At the DFT-r2SCAN level, GaP in Pa-3 shows a Poisson's ratio (Hill average) of 0.203, a Vickers hardness (empirical estimate) of 9.450 GPa, a longitudinal speed of sound in a polycrystal of 6.169 km/s, a transverse speed of sound in a polycrystal of 3.765 km/s and an elastic Debye temperature of 464.4 K. When GaP (F-43m) is measured, the Poisson's ratio is 0.31 (single crystal), the longitudinal speed of sound is 6.32 km/s (298 K) and the transverse speed of sound is 3.75 km/s. When GaP (zincblende, F-43m) is measured, the Knoop hardness is 964 kgf/mm² and the Debye temperature is 456 K. According to DFT-PBEsol, Ba2ZrPbO6 in Fm-3m has a Poisson's ratio (Hill average) of 0.266, a longitudinal speed of sound in a polycrystal of 5.797 km/s, a transverse speed of sound in a polycrystal of 3.275 km/s and an elastic Debye temperature of 439.0 K. According to DFT-r2SCAN, zinc-blende CdTe has a Poisson's ratio (Hill average) of 0.341, a longitudinal speed of sound in a polycrystal of 3.246 km/s, a transverse speed of sound in a polycrystal of 1.595 km/s and an elastic Debye temperature of 162.9 K. In experiments on CdTe (F-43m), the Poisson's ratio is 0.41 (zincblende), the longitudinal speed of sound is 3.4 km/s (zincblende, 300 K), the transverse speed of sound is 1.7 km/s (zincblende, 300 K) and the Debye temperature is 162 K (cubic, 300 K). At the DFT-PBEsol level, CsSnBr3 in Pm-3m (on the lattice of CsSnI3) shows a Poisson's ratio (Hill average) of 0.202, a longitudinal speed of sound in a polycrystal of 2.144 km/s, a transverse speed of sound in a polycrystal of 1.311 km/s and an elastic Debye temperature of 119.6 K.